compound  space group  case  functional  remark  result
MnNi5  Cmmm  -  PBEsol+DMFT  -  largest lasting moment of a d shell in the paramagnet 3.368 μB; largest instantaneous moment of a d shell 3.566 μB
CaV2Se4  C2/m  -  PBEsol+DMFT  -  largest lasting moment of a d shell in the paramagnet 1.991 μB; largest instantaneous moment of a d shell 2.443 μB
Zr4Ir4FeCoNi2Al4  I-42m  -  PBEsol+DMFT  -  largest lasting moment of a d shell in the paramagnet 0.805 μB; largest instantaneous moment of a d shell 1.778 μB; mass enhancement of the quasiparticles 1.757
Ba3FeSn2O9  P-3m1  -  PBEsol+DMFT  -  largest lasting moment of a d shell in the paramagnet 3.936 μB; largest instantaneous moment of a d shell 4.074 μB
TaTi2S4Se2  P3m1  -  PBEsol+DMFT  -  largest lasting moment of a d shell in the paramagnet 0.046 μB; largest instantaneous moment of a d shell 1.451 μB; mass enhancement of the quasiparticles 1.005
ZrTiMn2Co2  Pc  -  PBEsol+DMFT  -  largest lasting moment of a d shell in the paramagnet 0.779 μB; largest instantaneous moment of a d shell 2.160 μB; mass enhancement of the quasiparticles 1.572
MgLaCo2Sb2  P-3m1  -  PBEsol+DMFT  -  largest lasting moment of a d shell in the paramagnet 0.240 μB; largest instantaneous moment of a d shell 1.357 μB; mass enhancement of the quasiparticles 1.377
Ti2VMoSe8  Cm  -  PBEsol+DMFT  -  largest lasting moment of a d shell in the paramagnet 0.819 μB; largest instantaneous moment of a d shell 1.910 μB; mass enhancement of the quasiparticles 1.537
Pd2NiSn  P4/mmm  -  PBEsol+DMFT  -  largest lasting moment of a d shell in the paramagnet 0.189 μB; largest instantaneous moment of a d shell 0.990 μB; mass enhancement of the quasiparticles 1.789
Sr3RuS6  R-3c  -  PBEsol+DMFT  -  largest lasting moment of a d shell in the paramagnet 0.385 μB; largest instantaneous moment of a d shell 1.603 μB; mass enhancement of the quasiparticles 1.198
BaV2SnO6  P4/mmm  -  PBEsol+DMFT  -  largest lasting moment of a d shell in the paramagnet 0.436 μB; largest instantaneous moment of a d shell 1.594 μB; mass enhancement of the quasiparticles 1.664
D019 WCo3  P63/mmc  -1.2% biaxial strain in the (0001) plane  PBEsol+DMFT  -  largest lasting moment of a d shell in the paramagnet 0.198 μB; largest instantaneous moment of a d shell 1.446 μB; mass enhancement of the quasiparticles 1.480
MgMnMo2O8  P2  +1% biaxial strain in the (010) plane  PBEsol+DMFT  -  largest lasting moment of a d shell in the paramagnet 4.780 μB; largest instantaneous moment of a d shell 4.804 μB
Ag2FeSe2O6  R-3m  -  PBEsol+DMFT  not the ground state  largest lasting moment of a d shell in the paramagnet 3.835 μB; largest instantaneous moment of a d shell 3.862 μB
Mn2CoAl  F-43m  -1.5% biaxial strain in the (110) plane  PBEsol+DMFT  -  largest lasting moment of a d shell in the paramagnet 3.015 μB; largest instantaneous moment of a d shell 3.310 μB
Fe3CoNi2  C2/m  -  PBEsol+DMFT  -  largest lasting moment of a d shell in the paramagnet 1.980 μB; largest instantaneous moment of a d shell 2.449 μB